First-principles data

- ordered PtS₀.₇₅Se₁.₂₅ (Pm, monoclinic): r2SCAN-L theoretical band-gap energy 0.19 eV